Computed values

With DFT (LDA), we obtain for Ag2Au2SeS (space group Pm, No. 6) (remark: doubtful: it includes the strain energy of another functional's geometry) a formation energy referenced to the P21/m phases of AgAuS and AgAuSe of 5.125 meV per atom.